Calculated properties

| formula | space group | functional | remark | SbSe₂–SbS₂ mixing energy (C2/m endmembers as reference) [meV/atom] |
|---|---|---|---|---|
| ordered SbSe₁.₅S₀.₅ | Cm, monoclinic | r2SCAN+rVV10 | doubtful: it includes the strain energy of another functional's geometry | -5.450 |